Simulation summary

r2SCAN predicts that a Zn atom (bonded to 5 O at 1.95 to 2.29 Å) in a-InGaZnO4 (cooling rate 270 K/ps) (no defects, quench #3) (remark: such values missed their lab check; a learned potential made the glass; the sign means little, as η is near 1) has a quadrupole coupling C_Q of ⁶⁷Zn of 21.5 MHz and a field-gradient asymmetry η of 0.99.